First-principles data

* (101) Sn2Ru surface (space group No. 140), slab thickness = 4.2 Å: PBEsol mean distance to the nearest neighbour 2.642 Å, distance between the film's outermost nuclei 2.443 Å, shortest distance between two atoms 2.641 Å
* ordered AlSe0.75S0.25 (space group No. 156), germanium on the aluminum site (site 3 of 4), site fraction 1/16: PBE+D3(BJ) (remark: doubtful) net spin moment of the cell 0.108 μB, largest spin moment on one atom 0.003 μB
* NbNiO4 (space group No. 13): PBEsol volume 10.1 Å³ per atom
* WNbS4 (space group No. 8): PBE+D3(BJ) mean spacing of the layers 5.882 Å